First-principles data

1. trigonal BaCa2Br6 [P-31m, No. 162]: HSE06 lowest optical phonon at the zone centre (negative if imaginary) 28.03 cm⁻¹
2. α-WCl6, at 4 GPa: PET-OMAD-S+D3(BJ) (machine-learned potential) lowest optical phonon at the zone centre (negative if imaginary) 103.2 cm⁻¹
3. monoclinic ordered InAs0.75P0.25 [Cm, No. 8]: GFN1-xTB (tight binding) lowest optical phonon at the zone centre (negative if imaginary) 16.32 cm⁻¹
4. L12 Ni3Fe, +2.4% biaxial strain in the (001) plane, other dimensions held: MACE-MPA-0 (machine-learned potential) lowest optical phonon at the zone centre (negative if imaginary) 170.2 cm⁻¹
5. orthorhombic CuVO3 [Cmcm, No. 63]: PET-OMat-S (machine-learned potential) lowest optical phonon at the zone centre (negative if imaginary) -488.9 cm⁻¹
6. tetragonal TaPd [P4/mmm, No. 123]: PBEsol lowest optical phonon at the zone centre (negative if imaginary) 129.8 cm⁻¹
7. rhombohedral ScGaCO [R-3m, No. 166]: PBEsol lowest optical phonon at the zone centre (negative if imaginary) 101.2 cm⁻¹, mean electronic relative permittivity 8.739, long-wavelength refractive index (mean over directions) 2.956
8. monoclinic CH2ClF [P21, No. 4], at 2 GPa: HSE06+D3 lowest optical phonon at the zone centre (negative if imaginary) 67.70 cm⁻¹
9. ScInAl2N4 [P-4m2], at 10 GPa: PET-OMat-S+D3(BJ) (machine-learned potential) lowest optical phonon at the zone centre (negative if imaginary) 108.6 cm⁻¹, mean lattice thermal conductivity at 300 K 60.93 W/(m K), lattice thermal conductivity across the c axis at 300 K 81.25 W/(m K), lattice thermal conductivity along the c axis at 300 K 20.30 W/(m K), mean lattice thermal conductivity at 300 K with a single isotope of each element 61.15 W/(m K)
10. Cs3Rb2CuSb2 [R-3m]: r2SCAN lowest optical phonon at the zone centre (negative if imaginary) 32.42 cm⁻¹, mean electronic relative permittivity 6.066, long-wavelength refractive index (mean over directions) 2.463
11. rhombohedral La2ScInO6 [R-3, No. 148], on the lattice of La2AlInO6: CAM-B3LYP lowest optical phonon at the zone centre (negative if imaginary) -63.29 cm⁻¹
12. trigonal TaReS3Te [P3m1, No. 156]: HSE06+D3(BJ) lowest optical phonon at the zone centre (negative if imaginary) 30.44 cm⁻¹
13. CuAu-ordered CuInS2 [P-4m2], +1% biaxial strain in the (001) plane, other dimensions held: r2SCAN lowest optical phonon at the zone centre (negative if imaginary) 67.38 cm⁻¹
14. La3RuZn2 [P4/mmm]: PBEsol lowest optical phonon at the zone centre (negative if imaginary) 42.84 cm⁻¹
15. tetragonal Pt5Au [P4/mmm, No. 123]: EAM (force field) lowest optical phonon at the zone centre (negative if imaginary) 48.73 cm⁻¹
16. tetragonal BeHg4Se5 [I-4, No. 82]: r2SCAN lowest optical phonon at the zone centre (negative if imaginary) 22.97 cm⁻¹, lattice thermal conductivity across the c axis at 300 K 0.483 W/(m K)
17. cubic CuAl [Pm-3m, No. 221], +1.6% biaxial strain in the (001) plane: HISS lowest optical phonon at the zone centre (negative if imaginary) 247.4 cm⁻¹
18. hexagonal SrPt3Si2 [P6/mmm, No. 191], on the lattice of SrPt3Ga2: HSE06 lowest optical phonon at the zone centre (negative if imaginary) -91.59 cm⁻¹
19. tetragonal Ru2Al3 [I4/mmm, No. 139]: PBEsol lowest optical phonon at the zone centre (negative if imaginary) 144.9 cm⁻¹
20. orthorhombic ScGe2 [Cmcm, No. 63], +2.4% uniaxial strain along [001]: LDA lowest optical phonon at the zone centre (negative if imaginary) 87.55 cm⁻¹
21. Zr3Se2 [I4/mmm]: r2SCAN+rVV10 lowest optical phonon at the zone centre (negative if imaginary) 82.16 cm⁻¹
22. rhombohedral ordered Cd0.75Mg0.25Se [R3m, No. 160]: PET-OMat-S (machine-learned potential) lowest optical phonon at the zone centre (negative if imaginary) 28.79 cm⁻¹
23. cubic Nb3WO8 [Pm-3m, No. 221], +1.6% uniaxial strain along [111]: SevenNet-l3i5 (machine-learned potential) lowest optical phonon at the zone centre (negative if imaginary) -199.0 cm⁻¹
24. trigonal Sr2TeI2 [P-3m1, No. 164]: PET-MAD-S 1.6+D3(BJ) (machine-learned potential) lowest optical phonon at the zone centre (negative if imaginary) 46.21 cm⁻¹
25. monoclinic Gd2Si2O7 [C2/m, No. 12], at 5 GPa: rigid-ion Morse (force field) lowest optical phonon at the zone centre (negative if imaginary) 97.23 cm⁻¹
26. orthorhombic Ta2NbAsN2 [Amm2, No. 38]: PBEsol lowest optical phonon at the zone centre (negative if imaginary) 155.0 cm⁻¹
27. trigonal NaLiCdO2 [P3m1, No. 156], +1.5% biaxial strain in the (11-20) plane: r2SCAN+D4 lowest optical phonon at the zone centre (negative if imaginary) 118.1 cm⁻¹, mean electronic relative permittivity 3.880, long-wavelength refractive index (mean over directions) 1.970
28. monoclinic SrCaCdS3 [C2/c, No. 15], on the lattice of SrCaMgS3: PBEsol lowest optical phonon at the zone centre (negative if imaginary) 35.02 cm⁻¹, mean electronic relative permittivity 6.179, long-wavelength refractive index (mean over directions) 2.486
29. rhombohedral MgSc2C [R-3m, No. 166], on the lattice of MgSc2O: r2SCAN lowest optical phonon at the zone centre (negative if imaginary) 116.4 cm⁻¹, resistivity from phonons at 300 K (in the basal plane) 19.22 μΩ cm, resistivity from phonons at 300 K (along c) 184.4 μΩ cm, electron-phonon coupling constant λ 0.220, electrons' mean free path at 300 K 8.649 nm
30. cubic NbW3 [Fm-3m, No. 225]: LDA lowest optical phonon at the zone centre (negative if imaginary) 173.4 cm⁻¹
31. Y3AlN4 [R3m]: PBEsol lowest optical phonon at the zone centre (negative if imaginary) 47.62 cm⁻¹, mean electronic relative permittivity 6.747, long-wavelength refractive index (mean over directions) 2.598, birefringence (extraordinary less ordinary index) -0.146
32. tetragonal HfTi2Li3 [P4/mmm, No. 123]: PET-OMat-S (machine-learned potential) lowest optical phonon at the zone centre (negative if imaginary) 86.40 cm⁻¹